According to r2SCAN, ZnGeF6 (R-3) has a high-frequency dielectric constant of 2.23, an ionic dielectric constant of 3.74, an index of refraction (n) of 1.49, an optical anisotropy Δn of 0.010, a reflectivity below the band gap of 0.039 and an optical polarizability of 6.55 Å³ per formula unit.